DFT results

α-quartz SiO2 (space group P3_221), K_i–Ga_Si center, charge +1, spin 1/2, about C1 symmetry, nucleus: K with 8 O at 2.42 to 3.07 Å, part of the defect, 3.27 Å from the atom with the most spin / HSE06 hybrid DFT (remark: HSE06, which gave the structure, may spread the hole too far; the isotropic part lacks core polarization) / smallest-magnitude principal value of the ³⁹K hyperfine tensor -0.09 MHz / potassium-39 hyperfine principal value, middle by magnitude -0.26 MHz / ³⁹K hyperfine tensor eigenvalue largest in magnitude -0.28 MHz